Computed values

DFT-LDA run on CO6Si2 (C222) finished: electron effective mass = 0.55 m₀
GGA-PBEsol run on ScAl3O6 (Cm), on the lattice of ScGa3O6 (remark: doubtful: this method may have relaxed the cell to another structure than the given one) finished: electron effective mass = 0.40 m₀